First-principles data

Q: What does DD-PBE0 + transition-state theory with r2SCAN prefactors give for amorphous indium gallium oxide (In:Ga = 1:2 in atomic ratio) with interstitial hydrogen (S1 (180-atom structural model)) (remark: a learned potential made the glass; the activation energy is too high, to judge by measurements)?
A: The diffusion activation energy of the defect (charge state +1, 100–400 °C) is 1.28 eV and the log10 of the diffusion pre-exponential factor D<sub>0</sub> in cm²/s, charge state +1, 100 to 400 °C is -2.0.

Q: What does HSE06 (relaxed in HSE06) + transition-state theory with r2SCAN prefactors give for O-site vacancy in 5:1 Ga:Zn amorphous oxide (cation atomic ratio) (S4 (174-atom structural model)) (remark: a learned potential made the glass; not checked against measurements; corrected for the glass's own relaxation)?
A: The diffusion activation energy of the defect (charge state +2, 100–400 °C) is 1.63 eV and the log10 of the diffusion pre-exponential factor D<sub>0</sub> in cm²/s, charge state +2, 100 to 400 °C is -1.7.

Task: estimate the HSE06 + transition-state theory with r2SCAN prefactors result for interstitial H in amorphous In-Si oxide (In:Si = 14:1) (152-atom sample no. 1) (remark: a learned potential made the glass; the activation energy is too high, to judge by measurements on In-Ga-Zn oxides).
Answer: diffusion activation energy of the defect (charge state +1, 100–400 °C) 1.25 eV and log10 of the diffusion pre-exponential factor D<sub>0</sub> in cm²/s, charge state +1, 100 to 400 °C -1.5

Q: What does HISS + transition-state theory with r2SCAN prefactors give for H_i defect in amorphous In-W-Zn oxide, cation ratio In:W:Zn = 3:1:2 (S4 (155-atom structural model)) (remark: a learned potential made the glass; the activation energy is too high, to judge by measurements on In-Ga-Zn oxides)?
A: The diffusion activation energy of the defect (charge state +1, 100–400 °C) is 1.56 eV and the log10 of the diffusion pre-exponential factor D<sub>0</sub> in cm²/s, charge state +1, 100 to 400 °C is -2.1.

Q: What does HSE06 + transition-state theory with r2SCAN prefactors give for amorphous indium tungsten oxide (In:W = 5:1 in atomic ratio) with interstitial hydrogen (S3 (165-atom structural model)) (remark: a learned potential made the glass; the activation energy is too high, to judge by measurements on In-Ga-Zn oxides)?
A: The diffusion activation energy of the defect (charge state +1, 100–400 °C) is 1.12 eV and the log10 of the diffusion pre-exponential factor D<sub>0</sub> in cm²/s, charge state +1, 100 to 400 °C is -1.7.

Task: estimate the HSE06 (relaxed in HSE06) + transition-state theory with r2SCAN prefactors result for H_i defect in amorphous In-Sn-Zn oxide, cation ratio In:Sn:Zn = 1:1:1 (S5 (150-atom structural model)) (remark: a learned potential made the glass; the activation energy is too high, to judge by measurements on In-Ga-Zn oxides).
Answer: diffusion activation energy of the defect (charge state +1, 100–400 °C) 1.38 eV and log10 of the diffusion pre-exponential factor D<sub>0</sub> in cm²/s, charge state +1, 100 to 400 °C -0.5

Q: What does HSE06 + transition-state theory with r2SCAN prefactors give for amorphous tin zinc oxide (Sn:Zn = 1:2 in atomic ratio) with interstitial hydrogen (S4 (154-atom structural model)) (remark: a learned potential made the glass; the activation energy is too high, to judge by measurements on In-Ga-Zn oxides)?
A: The diffusion activation energy of the defect (charge state +1, 100–400 °C) is 1.01 eV and the log10 of the diffusion pre-exponential factor D<sub>0</sub> in cm²/s, charge state +1, 100 to 400 °C is -2.2.

Task: estimate the HISS + transition-state theory with r2SCAN prefactors result for interstitial H in amorphous In-Si-Zn oxide (In:Si:Zn = 3:1:2) (mean over samples) (remark: a learned potential made the glass; the activation energy is too high, to judge by measurements on In-Ga-Zn oxides).
Answer: diffusion activation energy of the defect (charge state +1, 100–400 °C) 1.24 eV

Task: estimate the HISS + transition-state theory with r2SCAN prefactors result for H_i defect in amorphous In-Ga-Zn oxide, cation ratio In:Ga:Zn = 1:2:1 (S3 (171-atom structural model)) (remark: a learned potential made the glass; the activation energy is too high, to judge by measurements).
Answer: diffusion activation energy of the defect (charge state +1, 100–400 °C) 1.17 eV and log10 of the diffusion pre-exponential factor D<sub>0</sub> in cm²/s, charge state +1, 100 to 400 °C -1.4